We ran r²SCAN+rVV10 on a single W adatom on the Cu_0.75Pd_0.25 top layer of Cu(111) (remark: not checked against measurements; the added element's arrangement is assumed) and found that its hopping diffusion barrier in the easiest direction is 0.143 eV.
We ran GGA-PBEsol on a single Co adatom on monolayer 1T-PtS2 (remark: the same calculation in r2SCAN+rVV10 missed its lab check on barriers) and found that its hopping diffusion barrier in the easiest direction is 0.338 eV.
When a single silver adatom on a bare RuO2(110) surface is calculated with RPBE (remark: the same calculation in r2SCAN+rVV10 missed its lab check on barriers; the search for paths was incomplete; the slab's magnetism may be an artefact), the hopping diffusion barrier in the easiest direction is 0.079 eV and the hopping diffusion barrier in the second easiest direction is 0.312 eV.
We ran r²SCAN+rVV10 on a single W adatom on monolayer h-BN under 1.5% of biaxial tension (remark: this method missed its lab check on barriers; the search for paths was incomplete; functionals disagree on its spin) and found that its hopping diffusion barrier in the easiest direction is 0.013 eV.